Co2GeSe (Pmn21, no. 31); r2SCAN+rVV10; crystallographic density Dx 8.24 g/cm³; energy relative to competing phases 124 meV atom⁻¹; atomization energy per atom 4.29 eV/atom; DOS at EF 0.35 per eV per atom
NiCu4C4 (P-3m1), (0001) surface; DFT (r2SCAN); surface energy per unit area 0.1 J/m^2